Simulation summary

compound, case, method, remark, initial-state contribution to the mean oxygen 1s binding-energy shift from the same atoms in the absence of the defect [eV]
amorphous GaZnO_x (Ga/Zn = 1/1), "9 O atoms (those within 4 Å of the defect) at interstitial H (charge -1; as H on metal; nearest metals Ga at 1.6 Å, Zn at 1.7 Å, Zn at 2.7 Å, Ga at 2.7 Å and Ga at 3.2 Å)", DFT (r2SCAN), "not checked against measurements; a learned potential made the glass; usually not the lowest form at this charge; includes a lasting rearrangement of the glass; without the cell's charged background, about 0.2 eV higher per unit of positive charge", -0.14
amorphous InZnO_x (In/Zn = 1/2), "11 non-hydroxyl O atoms (those within 4 Å of the defect) at interstitial H (charge +1; as a hydroxyl; nearest metals Zn at 2.4 Å, Zn at 2.5 Å, Zn at 2.6 Å, Zn at 2.7 Å and In at 2.7 Å)", DFT (r2SCAN), "not checked against measurements; a learned potential made the glass; without the cell's charged background, about 0.2 eV higher per unit of positive charge", 0.07